DFT results

am-HfO$_{2}$ with a surface OH concentration of 6.7 per nm², surface O atom (bonded to H and Hf, and to Ti of the adsorbate; 0.3 Å below the adsorbate-free surface's top heavy atom) beside intact adsorbed Ti(OMe)4, coverage 0.84 per nm²
functional: HSE06 ΔSCF on r2SCAN+rVV10 geometries
remark: its lab check passed, but had no case like this; one small patch, and a learned potential made the glass; a bond of the surface opens
O 1s BE (vs. E$_{vac}$ of the adsorbate-free surface, one-point calibration to experiment): 536.33 eV
XPS chemical shift of O 1s from the substrate component: 1.98 eV

α-cristobalite SiO2(101) with 4.9 single silanols per nm², surface O atom (bonded to Si, and to Mn of the adsorbate; 0.3 Å below the adsorbate-free surface's top heavy atom) beside the adsorbed product of the step O-Mn(EtCp)* + H2S → O-Mn(SH)* + EtCpH (earlier: Mn(EtCp)2 binds at O-H and loses EtCp as EtCpH), coverage 0.61 per nm²
functional: r2SCAN ΔSCF on r2SCAN+rVV10 geometries
remark: its lab check passed, but had no case like this; the product may have lower forms
O 1s BE (vs. E$_{vac}$ of the adsorbate-free surface, one-point calibration to experiment): 535.97 eV
XPS chemical shift of O 1s from the substrate component: -2.01 eV
initial-state term of ΔE$_{B}$(O 1s) relative to the substrate line: -1.52 eV
ΔBE_final(O 1s) vs. substrate peak: -0.49 eV